We ran DD-PBE0 on HSE06 geometries on Mg on Hf's site next to a vacancy of O in monoclinic HfO2 (P21/c) (charge +1, spin 1/2, on the O site with 3 Hf at a mean 2.08 Å, about C1 symmetry, nucleus: Hf with 7 O at 2.08 to 2.29 Å, 3.88 Å from the atom with the most spin) (remark: this charge is never the stable one; the isotropic part lacks core polarization) and found that its A_iso(¹⁷⁷Hf) is -2.23 MHz and its axial hyperfine constant b of hafnium-177 with A∥ = a + 2b is -0.06 MHz.